At the hybrid DFT (HSE06) level, O on Se's site next to O on Se's site in 2H-WSe2 (space group P63/mmc) (2H polytype, at the measured lattice, charge 0, D3h symmetry) shows a mean distance from O to 3 W neighbours (for the other of the defect's two O) of 2.057 Å and a mean distance from O to 3 W neighbours (for one of the defect's two O) of 2.057 Å.